TaAl8 [I4/mmm] by DFT (PBEsol) → mean atomic volume 16 A^3/atom
Ni3Pd8Pt [No. 1] by DFT (PBEsol) → maximum first-shell Pt–neighbour separation r_max 2.903 Å
LuTe2Tl [No. 194] by CAM-B3LYP+SOC → theoretical direct gap E_g,dir 4.497 eV, G_VRH 18.43 GPa, aggregate Young's modulus Y (VRH) 46.48 GPa, stiffness matrix element C11 59.71 GPa, stiffness matrix element C12 19.23 GPa, stiffness matrix element C13 19.00 GPa
GaHfLiPt [No. 216] by r2SCAN meta-GGA (remark: doubtful: two programs disagree under PBEsol) → optical extinction coefficient at a wavelength of 589 nm 0.016, real refractive index (193 nm) 1.914, optical extinction coefficient at a wavelength of 193 nm 2.930
Pd2Pt2Rh [No. 12], lattice parameters set to RhNi2Pt2 values by SCAN+rVV10 → N(E) within ~0.2 eV of E_F 1.471 states/eV per atom
GeIr2Mn [No. 225] by vdW-DF2 → mean atomic volume 16 A^3/atom
HfPt2Se3Te3 [Cm], on the lattice of VPt2Se3Te3 by r2SCAN+rVV10 → N(E) within ~0.2 eV of E_F 0.254 states/eV per atom
AgGe2As3 [Cc] by PET-OMat-S (machine-learned potential) → bulk elastic modulus 53 GPa
TiNi4In3 [I4/mmm] by MACE-MPA-0 (machine-learned potential) → lowest zone-centre optic mode frequency (negative when imaginary) 13.64 cm⁻¹
NbS4Se4W3 [No. 44] by HSEsol → N(E) within ~0.4 eV of E_F 0.229 states/eV per atom
ordered Ge0.9Sn0.1 [No. 82], (001)-plane biaxial strain: +1.6% by optPBE-vdW → N(E) within ~0.2 eV of E_F 0.040 states/eV per atom, strain energy 3.687 meV per atom, ⟨σ_∥⟩ (tension positive) 1.519 GPa
OSe2Tl6 [No. 164] by r2SCAN0 → theoretical band-gap energy 1.7 eV